## monoclinic HfO₂ [P2₁/c, monoclinic], hydrogen interstitial neighboring strontium replacing hafnium, charge 0, spin 1/2, about C1 symmetry, nucleus: Hf with 7 O at 2.03 to 2.28 Å, 3.91 Å from the atom with the most spin
DFT-HSE06 results
remark: this charge is never the stable one; the isotropic part lacks core polarization
¹⁷⁷Hf principal hyperfine coupling constant (smallest in magnitude): 4.88 MHz
¹⁷⁷Hf A-tensor eigenvalue of intermediate magnitude: 4.99 MHz
¹⁷⁷Hf A-tensor eigenvalue of largest magnitude: 15.1 MHz

## ordered Hf₀.₅Zr₀.₅O₂ [Pc, monoclinic], hydrogen interstitial neighboring magnesium replacing hafnium, polar orthorhombic phase, Hf and Zr in alternate (001) planes, charge 0, spin 1/2, about C1 symmetry, nucleus: Hf with 7 O at 2.02 to 2.27 Å, 2.27 Å from the atom with the most spin
DFT-HSE06 results
remark: this charge is never the stable one; the isotropic part lacks core polarization
¹⁷⁷Hf principal hyperfine coupling constant (smallest in magnitude): -13.9 MHz
¹⁷⁷Hf A-tensor eigenvalue of intermediate magnitude: -14.8 MHz
¹⁷⁷Hf A-tensor eigenvalue of largest magnitude: -16.2 MHz

## HfSiO4 [I41/amd], Al on Si's site next to Si on Hf's site, charge 0, spin 1/2, about C1 symmetry, nucleus: Hf with 8 O at 2.10 to 2.43 Å, 3.54 Å from the atom with the most spin
DFT-HSE06 results
remark: a lower, rearranged state exists; the isotropic part lacks core polarization
¹⁷⁷Hf principal hyperfine coupling constant (smallest in magnitude): -7.81 MHz
¹⁷⁷Hf A-tensor eigenvalue of intermediate magnitude: -8.92 MHz
¹⁷⁷Hf A-tensor eigenvalue of largest magnitude: -9.41 MHz